Calculated properties

GaV2O6 in Cm; HSE06 hybrid DFT; theoretical E_gap: 3.19 eV
K4Fe3GaO8 in Cc; PBE0; theoretical E_gap: 5.10 eV
PbSn6GeS8 in R3; HSE06 hybrid DFT; theoretical E_gap: 1.82 eV
gallium oxide (Ga2O3) in I4/m; DD-RSH-CAM with spin-orbit coupling; theoretical E_gap: 6.59 eV; vs experiment: Ga2O3 (β): band gap = 4.6 eV (bulk sample, REELS)